PBEsol on HSE06 geometries gives Ir on Ga's site in zinc-blende GaAs in F-43m (charge 0, spin 1, about Cs symmetry, nucleus: Ir with 4 As at 2.38 to 2.41 Å, part of the defect and with the most spin) (remark: transition-metal guests' couplings missed their lab check; the ground state is unsure; much of the isotropic part may be the PAW potential's error; the PAW potential made test molecules' isotropic parts too large; the orbital term is left out, and may be large; the isotropic part lacks core polarization) an isotropic ¹⁹³Ir hyperfine coupling a of -12.1 MHz.
DD-PBE0 on HSE06 geometries predicts that the point defect Ir_Si in beta-Si₃N₄ in P6₃/m, no. 176 (charge -1, spin 1, about Cs symmetry, nucleus: Ir with 5 N at 1.94 to 2.51 Å, part of the defect and with the most spin) (remark: transition-metal guests' couplings missed their lab check; the ground state is unsure; much of the isotropic part may be the PAW potential's error; the PAW potential made test molecules' isotropic parts too large; the orbital term is left out, and may be large; the isotropic part lacks core polarization) has an isotropic ¹⁹³Ir hyperfine coupling a of -69.9 MHz.